Computed values

crystal  system  functional  remark  adsorption energy before reaction (negative if bound) [eV]  reaction energy at the most stable site found, from separated reactants to product [eV]
SiO₂(101) surface (α-cristobalite) bearing 4.9 OH/nm² as single silanols  reaction O-Mg(C5H5)* + O3 → O-Mg(C5H5O3)* (oxidant's insertion; following O-H* + MgCp2 → O-Mg(C5H5)* + CpH; the grafted Mg is bonded to one O and one OH of the surface), 1.63 nm² surface cell  rev-vdW-DF2//r2SCAN+rVV10  not checked against measurements  -0.27  -1.35